Computed values

ordered Mg0.5Zn0.5Se (space group I-42d)
functional: optB86b-vdW
calculated VBM–CBM gap: 1.87 eV